Substitutional platinum on the gallium site (Pt_Ga) in gallium mononitride (charge +1, spin 1, about Cs symmetry, nucleus: N with 3 Ga at 1.94 to 1.99 Å and 1 Pt at 2.03 Å, 2.03 Å from the atom with the most spin, mean of 2 alike) was studied in r2SCAN on HSE06 geometries (remark: the ground state is unsure; in a test radical the isotropic part was over 25% off the all-electron value), where its isotropic ¹⁴N hfcc equals 13.9 MHz and its dipolar hyperfine coupling T of ¹⁴N (A∥ = A_iso + 2T) equals 4.41 MHz.
Within r2SCAN on HSE06 geometries, the titanium-beryllium pair (Ti_Al–Be_Al) in aluminium nitride (charge -1, spin 1/2, about Cs symmetry, nucleus: N with 3 Al at 1.87 Å and 1 Ti at 2.14 Å, 2.14 Å from the atom with the most spin) (remark: in a test radical the isotropic part was over 25% off the all-electron value) is found to have an isotropic ¹⁴N hfcc of -1.35 MHz and a dipolar hyperfine coupling T of ¹⁴N (A∥ = A_iso + 2T) of 1.07 MHz.
Within PBEsol on HSE06 geometries, the magnesium-carbon pair (Mg_B–C_N) in zinc-blende boron nitride (charge +1, spin 1/2, about C1 symmetry, nucleus: N with 4 B at 1.55 to 1.58 Å, 2.39 Å from the atom with the most spin) (remark: probably depends on the cell's size) is found to have an isotropic ¹⁴N hfcc of 2.47 MHz, a dipolar hyperfine coupling T of ¹⁴N (A∥ = A_iso + 2T) of 2.67 MHz, a ¹⁴N nuclear quadrupole coupling constant of 0.30 MHz and a site spin magnetisation (Voronoi-cell integration) of 0.043 electrons.
The iridium interstitial (Ir_i) in beta-trisilicon tetranitride [P6_3/m] (charge -2, spin 1/2, about C3h symmetry, nucleus: N with 3 Si at 1.71 to 1.78 Å, 2.98 Å from the atom with the most spin, mean of 6 alike) was studied in r2SCAN on HSE06 geometries (remark: this charge is never the stable one; in a test radical the isotropic part was over 25% off the all-electron value), where its isotropic ¹⁴N hfcc equals 6.99 MHz and its dipolar hyperfine coupling T of ¹⁴N (A∥ = A_iso + 2T) equals 1.87 MHz.